First-principles data

CuAg2Mg (space group I4/mmm), under biaxial strain of +2.4% in the (110) plane, other dimensions fixed
functional: r2SCAN+SOC
density of states N(E) averaged over approximately EF ± 0.2 eV: 0.290 states/eV per atom
average Fermi velocity: 12.61 10⁵ m/s
E_strained − E_unstrained: 11.09 meV atom⁻¹
direction-averaged in-plane stress σip (positive for tension): 4.431 GPa

NiFe5 (space group P4/mmm)
functional: LDA+SOC
remark: not the ground state
density of states N(E) averaged over approximately EF ± 0.2 eV: 1.046 states/eV per atom
highest spin magnetic moment among all atomic sites: 2.337 μB
largest absolute orbital contribution to an atom's magnetic moment: 0.063 μB

PdBaGe3 (space group I4mm), at a pressure of 0.5 GPa
functional: DFT-r2SCAN
density of states N(E) averaged over approximately EF ± 0.2 eV: 0.381 states/eV per atom

In2LiSbTe2 (space group I-4m2), (110) biaxial strain, ε = -0.75%
functional: DFT-r2SCAN
E_strained − E_unstrained: 0.466 meV atom⁻¹
direction-averaged in-plane stress σip (positive for tension): -0.298 GPa